[transition-state theory on optB88-vdW//r2SCAN+rVV10] pristine Mo(110), reaction Mo(NtBu)2(NMe2)2 → Mo(NtBu)(NMe2)2* + NtBu* (Mo(NtBu)2(NMe2)2 = bis(tert-butylimido)bis(dimethylamido)molybdenum) at a full inhibitor layer of ethanol (bound by EtOH → C2H5O* + ½ H2; 5.9 per nm²), less one molecule per cell,, surface cell area 1.54 nm², p = 10 Pa (remark: not checked against measurements; a higher saddle may lie on the way; a lower path may exist; from a constrained structure, not a true saddle; the reference layer relaxed to a lower form; with estimated vibrations): log10(k/s⁻¹) from the adsorbed state at 250 °C = -28.7